First-principles data

Compound	Symmetry	Case	Theory	Result
diamond cubic Si	Fd-3m	Au on Si's site next to Sb on Si's site, charge -1, spin 1/2, about Cs symmetry, nucleus: Sb with 3 Si at 2.53 Å and 1 Au at 2.64 Å, part of the defect, 2.64 Å from the atom with the most spin	DFT-HSE06	quadrupole coupling eQVzz/h of ¹²¹Sb 274 MHz; field-gradient asymmetry η 0.00; net spin on the atom (in its Voronoi cell) 0.006 electrons; net s spin on the atom (in its PAW sphere) -0.002 electrons; net p spin on the atom (in its PAW sphere) -0.004 electrons; net d spin on the atom (in its PAW sphere) 0.004 electrons
wurtzite AlN	-	Sb substituting for N (Sb_N), charge +1, spin 1/2, about C3v symmetry, nucleus: Sb with 4 Al at 2.39 to 2.55 Å, part of the defect and with the most spin	DD-PBE0 on HSE06 geometries	quadrupole coupling eQVzz/h of ¹²¹Sb -846 MHz; net spin on the atom (in its Voronoi cell) 0.442 electrons